Simulation summary

* an isolated pair of neutral H and Ir atoms, lowest electronic state found, spin-unrestricted: scalar-relativistic r²SCAN expectation value of S² (0.3 Å apart) 2.00, expectation value of S² (0.35 Å apart) 2.00, expectation value of S² (0.4 Å apart) 2.00, expectation value of S² (0.45 Å apart) 2.00, expectation value of S² (0.5 Å apart) 2.00, expectation value of S² (0.6 Å apart) 1.00
* manganese–iridium neutral-atom pair in isolation, lowest electronic state found, spin-unrestricted: scalar-relativistic r²SCAN expectation value of S² (1.3 Å apart) 2.01, expectation value of S² (1.4 Å apart) 2.01, expectation value of S² (1.5 Å apart) 2.02, expectation value of S² (1.6 Å apart) 6.06, expectation value of S² (1.8 Å apart) 6.18, expectation value of S² (2 Å apart) 12.1
* krypton–tantalum neutral-atom pair in isolation, lowest electronic state found, spin-unrestricted: scalar-relativistic r²SCAN expectation value of S² (0.8 Å apart) 0.76, expectation value of S² (0.9 Å apart) 0.76, expectation value of S² (1 Å apart) 0.76, expectation value of S² (1.1 Å apart) 0.75, expectation value of S² (1.2 Å apart) 0.75, expectation value of S² (1.3 Å apart) 0.75
* an isolated pair of neutral Mg and Zn atoms, lowest electronic state found, spin-unrestricted: scalar-relativistic r²SCAN expectation value of S² (3 Å apart) 0.00
* beryllium–iodine neutral-atom pair in isolation, lowest electronic state found, spin-unrestricted: scalar-relativistic r²SCAN expectation value of S² (0.45 Å apart) 0.75, expectation value of S² (0.5 Å apart) 0.75, expectation value of S² (0.6 Å apart) 0.75, expectation value of S² (0.7 Å apart) 0.75, expectation value of S² (0.8 Å apart) 0.75, expectation value of S² (0.9 Å apart) 0.76
* oxygen–calcium neutral-atom pair in isolation, lowest electronic state found, spin-unrestricted: scalar-relativistic r²SCAN expectation value of S² (0.8 Å apart) 0.19, expectation value of S² (0.9 Å apart) 0.00, expectation value of S² (1 Å apart) 0.00, expectation value of S² (1.1 Å apart) 0.00, expectation value of S² (1.2 Å apart) 0.00, expectation value of S² (1.3 Å apart) 0.00
* oxygen–arsenic neutral-atom pair in isolation, lowest electronic state found, spin-unrestricted: scalar-relativistic r²SCAN expectation value of S² (1 Å apart) 0.76, expectation value of S² (1.1 Å apart) 0.75, expectation value of S² (1.2 Å apart) 0.75, expectation value of S² (1.3 Å apart) 0.75, expectation value of S² (1.4 Å apart) 0.76
* beryllium–mercury neutral-atom pair in isolation, lowest electronic state found, spin-unrestricted: scalar-relativistic r²SCAN expectation value of S² (0.15 Å apart) 2.01, expectation value of S² (0.2 Å apart) 2.01, expectation value of S² (0.25 Å apart) 2.01, expectation value of S² (0.3 Å apart) 2.01, expectation value of S² (0.35 Å apart) 2.01, expectation value of S² (0.4 Å apart) 2.01
* an isolated pair of neutral Y and Tc atoms, lowest electronic state found, spin-unrestricted: scalar-relativistic r²SCAN expectation value of S² (0.7 Å apart) 0.00, expectation value of S² (0.8 Å apart) 0.00, expectation value of S² (0.9 Å apart) 0.00, expectation value of S² (1 Å apart) 0.00, expectation value of S² (1.1 Å apart) 0.00, expectation value of S² (1.2 Å apart) 0.00
* sulfur–palladium neutral-atom pair in isolation, lowest electronic state found, spin-unrestricted: scalar-relativistic r²SCAN expectation value of S² (1.2 Å apart) 2.01, expectation value of S² (1.3 Å apart) 2.01, expectation value of S² (1.4 Å apart) 2.01, expectation value of S² (1.5 Å apart) 2.01, expectation value of S² (1.6 Å apart) 2.01, expectation value of S² (1.8 Å apart) 2.01
* calcium–tungsten neutral-atom pair in isolation, lowest electronic state found, spin-unrestricted: scalar-relativistic r²SCAN expectation value of S² (0.7 Å apart) 0.00, expectation value of S² (0.8 Å apart) 0.00, expectation value of S² (0.9 Å apart) 2.01, expectation value of S² (1 Å apart) 2.01, expectation value of S² (1.1 Å apart) 2.01, expectation value of S² (1.2 Å apart) 2.01
* hydrogen–oxygen neutral-atom pair in isolation, lowest electronic state found, spin-unrestricted: scalar-relativistic r²SCAN expectation value of S² (0.25 Å apart) 0.75, expectation value of S² (0.3 Å apart) 0.75, expectation value of S² (0.35 Å apart) 0.75, expectation value of S² (0.4 Å apart) 0.75, expectation value of S² (0.45 Å apart) 0.75, expectation value of S² (0.5 Å apart) 0.75
* nitrogen–tin neutral-atom pair in isolation, lowest electronic state found, spin-unrestricted: scalar-relativistic r²SCAN expectation value of S² (0.15 Å apart) 0.75, expectation value of S² (0.2 Å apart) 0.76, expectation value of S² (0.25 Å apart) 0.76, expectation value of S² (0.3 Å apart) 0.76, expectation value of S² (0.35 Å apart) 0.76, expectation value of S² (0.4 Å apart) 0.76
* an isolated pair of neutral Cs and Ta atoms, lowest electronic state found, spin-unrestricted: scalar-relativistic r²SCAN expectation value of S² (0.9 Å apart) 2.01, expectation value of S² (1 Å apart) 2.01, expectation value of S² (1.1 Å apart) 2.02, expectation value of S² (1.2 Å apart) 2.02, expectation value of S² (1.3 Å apart) 6.02, expectation value of S² (1.4 Å apart) 6.02
* an isolated pair of neutral Mo and Cd atoms, lowest electronic state found, spin-unrestricted: scalar-relativistic r²SCAN expectation value of S² (1.4 Å apart) 6.01, expectation value of S² (1.5 Å apart) 6.16, expectation value of S² (1.6 Å apart) 6.14, expectation value of S² (1.8 Å apart) 12.01, expectation value of S² (2 Å apart) 12.01, expectation value of S² (2.2 Å apart) 12.01
* scandium–rhodium neutral-atom pair in isolation, lowest electronic state found, spin-unrestricted: scalar-relativistic r²SCAN expectation value of S² (0.25 Å apart) 0.00, expectation value of S² (0.3 Å apart) 0.00, expectation value of S² (0.35 Å apart) 0.00, expectation value of S² (0.4 Å apart) 2.01, expectation value of S² (0.45 Å apart) 1.01, expectation value of S² (0.5 Å apart) 1.01